Computed values

Compound  Symmetry  Case  Method  Result
NaSb3F10  P63, hexagonal  121Sb Mössbauer spectroscopy  r²SCAN  Sb isomer shift relative to InSb -6.39 mm/s; signed quadrupole coupling constant (QCC) of Sb 15.84 mm/s; V_zz(Sb) -36.1 ×10²¹ V/m²; quadrupole asymmetry parameter for antimony 0.02
Ga5Pd2MgCa2  P4/mbm, tetragonal  -  r²SCAN  mean atomic volume 18.9 Å³/atom
Sn2La4O  P21/m, monoclinic  -  r²SCAN  DOS at E_F with SOC 0.38 per eV per atom
C6H8Cl4N4Pd  P21/c, monoclinic  -  r2SCAN+rVV10  elastic constant C44 11.0 GPa; elastic constant C55 31.5 GPa; elastic constant C66 10.2 GPa; elastic constant C15 23.9 GPa; elastic constant C25 2.9 GPa; elastic constant C35 29.3 GPa
La2BaGe2S8  Cc, monoclinic  -  r2SCAN+rVV10  splitting of the top two valence bands 0.00 eV
NbTaLi2Se4  P-6m2, hexagonal  -  r2SCAN shifted to the HSE06 gap  refractive index at 589 nm (E ⊥ c) 4.92; refractive index n_c at 589 nm 3.42
U2PtS4  Fdd2, orthorhombic  -  r²SCAN  NN Pt–S separation 2.34 Å; NN U–S separation 2.75 Å
IrNi4Hf  F-43m, cubic  -  r²SCAN  ΔE_f -0.41 eV/atom